optB88-vdW//rev-vdW-DF2 predicts that (CH3)2NNH2 on the (0001) surface of ruthenium precovered with 2.9 CH2CHCH2 species per nm² (surface cell area 1.02 nm²) (remark: the same calculation in rev-vdW-DF2 missed its lab check on clean surfaces) has an adsorption energy (negative values indicate binding) of -1.15 eV and a shift in adsorption energy vs. the clean surface (positive if weaker) of 0.66 eV.
rev-vdW-DF2 gives CH3OH adsorbed on the Rh(211) surface with 1.7 preadsorbed acetylacetonate ligands per nm² (1.78 nm² cell, acac: acetylacetonate) (remark: this method missed its lab check on clean surfaces) an adsorption energy (negative values indicate binding) of -1.07 eV.
optB88-vdW//rev-vdW-DF2 gives H2 adsorbed on Co/Si-terminated CoSi(100) precovered with 17.9 H per nm² (1.17 nm² cell) (remark: the same calculation in rev-vdW-DF2 missed its lab check on clean surfaces) an adsorption energy (negative values indicate binding) of -0.09 eV.
optB88-vdW//rev-vdW-DF2 predicts that CH3OH on the Mo/Si-terminated (110) surface of tetragonal MoSi2 (remark: the same calculation in rev-vdW-DF2 missed its lab check) has an adsorption energy (negative values indicate binding) of -0.90 eV and a ΔE_form with CH4, H2O and H2 gases as the energy reference of 0.25 eV.
RPBE-D3//r²SCAN+rVV10 gives SiHCl3 adsorbed at a hydroxylated wurtzite ZnO(0001) surface bearing 5.6 OH in bridging sites per nm² (non-dissociative adsorption, θ = 0.92 nm⁻²) (remark: not checked against measurements; the slab has an unscreened polarization field; at best metastable, as a reacted form is lower in r2SCAN+rVV10; a bond of the surface opens) an E_ads (negative for stable adsorption) of -1.52 eV.
rev-vdW-DF2 gives Cu(iPr-amd) adsorbed on Al/Cu-terminated η2-CuAl(001) (axes b < c < a) (iPr-amd: N,N'-diisopropylacetamidinate) (remark: this method missed its lab check) an adsorption energy (negative values indicate binding) of -4.29 eV and a ΔE_form (ref. Cu(s), CH4(g), NH3(g), H2(g)) of 5.29 eV.
r²SCAN+rVV10 predicts that SiF4 on amorphous HfO2 with fluorine at 6.7 per nm² (non-dissociative adsorption, θ = 0.84 nm⁻²) (remark: not checked against measurements; one small patch, and a learned potential made the glass; the surface is metastable, as it has a lower form; a bond of the surface opens) has an E_ads (negative for stable adsorption) of -1.09 eV.
rev-vdW-DF2//r²SCAN+rVV10 gives BCl3 on H-terminated GaN(0001) with 0.75 ML H relative to the top-layer Ga atoms (non-dissociative adsorption, θ = 0.95 nm⁻²) (remark: not checked against measurements; the slab has an unscreened polarization field; a bond of the surface opens) an E_ads (negative for stable adsorption) of -1.56 eV.